Computed values

AlN(0001) slab with three F adatoms per four first-layer Al atoms, surface Al atom (bonded to 3 N; 1.9 Å below the adsorbate-free surface's top heavy atom) beside intact adsorbed InMe3, coverage 1.00 × 10¹⁴ cm⁻² by PBEsol ΔSCF on r²SCAN+rVV10 geometries (remark: its lab check passed, but had no case like this; the slab has an unscreened polarization field; partly dissociated, with a bond stretched by over 18%; the slab's own field lowers the top's lines by roughly 0.55 eV against the substrate's; at best metastable, as a reacted form is lower; a bond of the surface opens) -> core-level Al 2p3/2 binding-energy shift (relative to the substrate's own line) 0.55 eV
SiO2(101) (α-cristobalite, single SiOH: 4.9 nm⁻²), C atom (bonded to H, 2 C and Y; one of 12 alike) of intact adsorbed Y(EtCp)3, coverage 0.61 × 10¹⁴ cm⁻² by r²SCAN on r²SCAN+rVV10 geometries -> Bader charge of C (ground state) -0.16 e, Bader charge of C (with the core hole, counting its charge) -1.29 e, adsorbate's gain of Bader electrons with the core hole (which overstates the charge transfer) 0.06, range of the initial-state C 1s shifts over the like atoms (highest less lowest) 0.22 eV
zinc-blende ZnSe (F-43m), C on Zn's site by r²SCAN (remark: this charge state isn't settled) -> distance from the C atom to its nearest neighbour, Se (charge -2) 1.80 Å, displacement of the C atom from the lattice site (charge -2) 2.84 Å
Co(CO)3(NO)* → Co(CO)3* + NO* on the (110) face of CoAl, Al/Co-terminated, with 2.2 CH3CH(CH2)CH3 nm⁻² preadsorbed, lateral cell area: 0.91 nm² by optB88-vdW//rev-vdW-DF2 (remark: the same calculation in rev-vdW-DF2 missed its lab check on clean surfaces' barriers; the layer rearranges into a higher form than its reference, and a lower one may exist; the barrier may be far too high, as the top wasn't joined to the reactant; no saddle, as the path falls straight to the products) -> energy of the proposed path's top relative to the gas-phase reactant -2.58 eV
MgZnO2:Ge (Pmc2₁, No. 26) with Ge substituting for 3.12% of the Mg (6.6×10²⁰ cm⁻³), ordered alloy, neutral dopants in a periodic supercell, undoped r2SCAN lattice parameters, without SOC by r²SCAN (remark: not checked against measurements; other states lie between the host-like edges) -> theoretical change in the band gap on doping (between the host-like band edges) 0.246 eV
Co/Au(100), single adatom at a close-packed step by RPBE -> energy at the step's foot relative to the terrace -0.134 eV
Ir_5 on clean monoclinic ZrO2(-111), adsorbed without reacting with the surface by rev-vdW-DF2 (remark: the same calculation in r2SCAN+rVV10 missed its lab check; the flat form isn't level) -> energy of the heaped or upright form less the flat-lying form -0.70 eV
a perfect crystal of hcp Ru, pulled normal to (21-30) at 0 K with the lateral lattice held and no shear, in its smallest cell, which allows no slip, tension positive by PBEsol -> normal stress (at 18% strain) 48.0 GPa, normal stress (at 19.5% strain) 48.1 GPa, normal stress (at 20.25% strain) 48.0 GPa, normal stress (at 21% strain) 47.9 GPa, normal stress (at 24% strain) 46.7 GPa, normal stress (at 27% strain) 45.1 GPa
Rh (No. 225), under uniaxial tension along [211], all other stress components relaxed by r²SCAN (remark: this method missed its lab check; run without spin, though a magnetic state lies lower at the highest stress; in r2SCAN an instability sets in before the peak) -> ideal tensile strength (first peak of the true stress) 29.6 GPa, ratio of the ideal strength to the Young's modulus 0.068
TiSi (Pnma), Mn on Si's site, rich limits set by the pure elements or spontaneous vacancies, ignoring other compounds by PBEsol on r²SCAN geometries (remark: not checked against measurements) -> solution energy (Ti-rich, Mn from bulk Mn) 0.41 eV, solution energy (Si-rich, Mn from bulk Mn) 2.12 eV
amorphous In-Zn oxide (In:Zn = 1:3), O atom (neighbours Zn at 1.90 Å (which has 4 O), Zn at 1.92 Å (4 O), Zn at 2.01 Å (4 O), Zn at 2.06 Å (5 O)), defect-free, quenched sample 5, 1 eV broadening, energy scale calibrated to ZnO's measured peak by LAK with a full core hole on r²SCAN geometries (remark: not checked against measurements; a learned potential made the glass) -> peak cross-section of the O K-edge absorption (1st of 3 peaks) 1.23 Mb, peak cross-section of the O K-edge absorption (2nd of 3 peaks) 0.56 Mb, peak cross-section of the O K-edge absorption (3rd of 3 peaks) 0.48 Mb
reactant complex of the gas-phase protolysis WHCp2F + HF → WCp2F2 + H2, spin multiplicity 1 by ωB97M-V//ωB97X-D3(BJ) (remark: not checked against measurements) -> enthalpy at 298 K relative to the separated reactants -62.5 kJ/mol